We ran r2SCAN on HfZr3O8 [P-4m2] and found that its formation energy from the elements is -3.71 eV per atom.

We ran PET-OMat corrected by r2SCAN+rVV10 on AgTa2F12 [P-1] (remark: an upper limit) and found that its base-10 logarithm of the partial ionic conductivity of fluorine at 800 K with no defects introduced (value or upper bound) is -2.32 log₁₀ of S/cm.

We ran r2SCAN on CoSi4 [P3121] and found that its net spin moment is 0.00 μB per atom.

We ran r2SCAN on Nb5Ge4 [Pnma] and found that its mean atomic volume is 16.8 Å³ per atom.

We ran r2SCAN+rVV10 on Mg2HgZnTe4 [I-42m] and found that its mean atomic volume is 32.5 Å³ per atom.

We ran r2SCAN on a (010)-oriented Ga3Al5Ge6SiAs9 surface [Cm] (remark: on (010), with the saddle 0.74 eV below the gas) and found that its dissociative adsorption barrier of gas-phase NH3 (r2SCAN) is 0.00 eV.

When a (11-20)-oriented Nb(SeO3)F3 surface [P3] is calculated with r2SCAN+rVV10, the E_surf is 0.57 J/m^2.

We ran r2SCAN on the (210) surface of Mg2WMoN4 [Pbcm] and found that its E_surf is 2.70 J/m^2.

We ran r2SCAN on Sr4NiPd3B4N4 [P-42m] and found that its mean atomic volume is 14.4 Å³ per atom.

We ran r2SCAN+rVV10 on SiBCP [Pmn21] and found that its mean atomic volume is 11.0 Å³ per atom.

We ran r2SCAN+rVV10 on K33OF31 [R3m] and found that its formation energy from the elements is -2.86 eV per atom.

We ran r2SCAN on TiFe14Co26Ni4Cu2Ga16Ge [Pm] and found that its formation energy from the elements is -0.24 eV per atom.

We ran r2SCANh on TlAg6Cu6Al11S24 [P1] and found that its computed band gap is 0.99 eV.

When VCu [P4/nmm] is calculated with r2SCAN, the density ρ is 7.53 g cm⁻³, the decomposition energy (negative if stable) is 73 meV per atom, the crystal binding energy relative to isolated atoms is 4.21 eV per atom and the D(E_F) is 0.62 per eV per atom.

When CuPdO2 [Pmna] is calculated with r2SCAN, the largest site-resolved magnetic moment is 0.58 Bohr magnetons, the magnetization is 0.00 T and the energy by which FM order is favored over the best competing order is -50 meV per magnetic atom.

We ran r2SCAN on Nd6Mg3O2N2Se6F2 [P-1] and found that its K_0 is 84 GPa.

We ran r2SCAN on Ni2RhP [Cmcm] and found that its mean atomic volume is 11.5 Å³ per atom.

We ran r2SCANh on La12AgTa3O28 [P2/m] and found that its computed SOC-corrected band gap is 1.33 eV, its density ρ is 7.03 g cm⁻³ and its decomposition energy (negative if stable) is 46 meV per atom.

We ran r2SCAN on a (10-12)-oriented Hf2InN surface [P63/mmc] and found that its E_surf is 1.69 J/m^2.

When a (0001)-oriented InGaSeS2 surface [P-3m1] is calculated with r2SCAN+rVV10 (remark: about 1.8 eV more on a face of like energy), the ionization potential (semilocal DFT) is 5.52 eV and the χ (semilocal DFT) is 4.04 eV.

When a (100)-oriented Ba3ZnO surface [Pnma] is calculated with RPBE, the H adsorption energy (RPBE) is -0.53 eV, the energy of adsorption of NH2 (GGA-RPBE) is -0.92 eV and the RPBE ΔΔE_ads (H − NH2) is 0.38 eV.

When a (2-1-11)-oriented Hf3TaVSi3N surface [P-31m] is calculated with r2SCAN, the E_surf is 2.46 J/m^2.

When NaReO4 [I41/a] is calculated with G0W0@r2SCAN, the computed G₀W₀ quasiparticle band gap is 6.35 eV.

We ran r2SCAN on a V(Ga)× center in Ga3F8 [C2/c] (Ga-rich growth conditions) and found that its formation enthalpy is 0.29 eV.